DFT results

[HISS] MgLu2TiO6 [R-3, no. 148]: theoretical smallest direct gap = 5.969 eV, hole effective mass mh* harmonically averaged over directions = 0.930 m_e
[HSEsol] (110)-oriented GaSn2Sb surface [I-42d, no. 122], 4.5-Å-thick slab (remark: doubtful: it includes the strain energy of another functional's geometry): surface energy = 0.6 J/m^2
[r2SCAN+rVV10] MoRu7Co2 [Cm, no. 8], neutral Ru-site vacancy (site 7 of 7), 30-atom cell, chemical potentials of the pure elements: E_f = 2.4 eV
[r²SCAN] NbPtS4 [P-3m1, no. 164], Br replacing S (next to 3 Nb), 1 of 16 replaced: electronic density of states near the Fermi level (within about 0.4 eV) = 0.304 states/eV per atom
[GGA-PBEsol] double perovskite Cs2NaCeCl6, Rb replacing Cs, 1 of 8 replaced: substitution energy = 0.3 eV
[GGA-PBEsol] NaLi2AgIn2Ga2S8 [C2, no. 5] (remark: doubtful): hole effective mass mh* harmonically averaged over directions = 0.640 m_e
[vdW-DF-C09] IrO2 [Pa-3, no. 205], F replacing O, 1 of 16 replaced (remark: doubtful: it includes the strain energy of another functional's geometry): substitution energy = 0.4 eV
[WC] AgAt [F-43m], (110) surface, 7.0 Å film: valence band maximum below the vacuum level = 5.3 eV
[HSE] rhombohedral BiFeO3 [R3c], Ag substituting for Bi, 1 in 6 (remark: doubtful: it includes the strain energy of another functional's geometry): substitution energy = 5.0 eV
[OFR2] Sr2MnFeO6 [P4/mmm, no. 123], neutral antisite Mn on the Fe sublattice, 40-atom supercell: electronic density of states near the Fermi level (within about 0.4 eV) = 0.241 states/eV per atom, near-EF spin polarization = 24.10 %, total spin magnetic moment of the cell = 26.53 μ_B, largest on-site spin moment = 2.985 μ_B
[MACE-MPA-0 (machine-learned potential)] ordered Sn0.25Ge0.5625Si0.1875 [P1, no. 1], neutral Ge-site vacancy (site 3 of 9), 32-atom cell, chemical potentials of the pure elements: E_f = 1.1 eV
[r²SCAN] Ti2MnPt2CuAl2 [P-4m2, no. 115], neutral Cu-site vacancy, 32-atom cell, chemical potentials of the pure elements: E_f = -0.1 eV
[BEEF-vdW] (11-20)-oriented Ni3Cu surface [R-3m, no. 166], 3.7-Å-thick slab: E_vac − EF = 4.6 eV
[LDA] (100)-oriented Ru2Co3 surface [C2/m, no. 12], 10.9-Å-thick slab (remark: doubtful: it includes the strain energy of another functional's geometry): surface energy = 3.5 J/m^2
[GGA-PBEsol] (100)-oriented Sr2ScO3Cl surface [P4/nmm, no. 129], 6.1-Å-thick slab: theoretical VBM–CBM gap = 2.5 eV
[GGA-PBEsol] Zr2TaC2N [P3m1, no. 156]: elastic stiffness constant C33 = 475.6 GPa, elastic stiffness constant C44 = 204.9 GPa, Poisson's ratio (Voigt–Reuss–Hill average) = 0.227, polycrystalline P-wave velocity = 7.423 km s⁻¹, polycrystalline shear wave velocity = 4.414 km s⁻¹, Debye temperature from elastic constants = 638.1 K
[HSE] CdSe [R3m, no. 160], neutral Se-site vacancy (site 1 of 3), Se-rich environment, 24 atoms per supercell (remark: doubtful: it includes the strain energy of another functional's geometry): E_f = 3.1 eV
[SevenNet-l3i5 (machine-learned potential)] Pd4Hg3 [Immm, no. 71]: GH = 25.96 GPa, VRH-averaged elastic modulus E = 72.65 GPa, max. Γ phonon freq. (computed cell) = 152.9 cm⁻¹, Poisson's ratio (Voigt–Reuss–Hill average) = 0.399, polycrystalline P-wave velocity = 3.360 km s⁻¹, polycrystalline shear wave velocity = 1.375 km s⁻¹
[r²SCAN] Sr2AgZn4Ga3 [P-4m2], neutral Ag-on-Zn antisite (site 3 of 3), 30-atom cell, from the pure elements: E_f = 0.2 eV
[MS0] Bi5SbS3Te6, Se replacing Te (site 2 of 6) in a sheet, 1 of 12 replaced (remark: doubtful: it includes the strain energy of another functional's geometry): substitution energy = -0.3 eV
[r²SCAN] AgZn2AlO4 [Fmm2]: volume per atom = 12 Å³/atom
[r2SCAN-L] Sc8Ir4ZnIn [C2/m, no. 12]: electronic density of states near the Fermi level (within about 0.4 eV) = 0.641 states/eV per atom
[GGA-PBEsol] MgYZn [P-62m]: volume per atom = 22 Å³/atom
[LDA] Pd2InSb [P-6m2, no. 187], Sn replacing In, 1 of 8 replaced (remark: doubtful: it includes the strain energy of another functional's geometry): substitution energy = -0.3 eV
[r2SCAN+D4] In7GaSe6S2 [P3m1], neutral S interstitial, 48-atom cell, from the pure elements: E_f = 0.9 eV
[HSE] (110)-oriented Ta4MoCr surface [P4/mmm, no. 123], 4.5-Å-thick slab (remark: doubtful): electronic density of states near the Fermi level (within about 0.2 eV) = 0.693 states/eV per atom
[r²SCAN] (11-20)-oriented Au2Sb surface [P63/mmc, no. 194], 8.3-Å-thick slab (remark: doubtful): electronic density of states near the Fermi level (within about 0.2 eV) = 0.472 states/eV per atom
[PET-OMat-S (machine-learned potential)] RuCo3Cu [R3m, no. 160]: minimum optical phonon frequency ω_min at the Γ point (imaginary modes negative) = 76.25 cm⁻¹
[r²SCAN] Y2Si2O7 [P21/m], Sn substituting for Y, 1 in 8: total spin magnetic moment of the cell = 1 μ_B, largest on-site spin moment = 0.216 μ_B
[evGW@r2SCAN] MgCdZn6S8 [P-42m], Hg substituting for Zn (site 1 of 3), 1 in 12: theoretical largest eigenvalue gap in the neighborhood of the Fermi level = 3.282 eV, theoretical energy separation between the highest filled and lowest empty states = 3.282 eV
[PBEsol+D3] (010)-oriented SrCaAuZn surface [Amm2, no. 38], 6.5-Å-thick slab: electronic density of states near the Fermi level (within about 0.2 eV) = 0.737 states/eV per atom
[r2SCAN+D3(BJ)-ATM] YInV2O8 [I-4m2, no. 119], Nb replacing vanadium (site 2 of 2), 1 of 6 replaced: substitution energy = -0.1 eV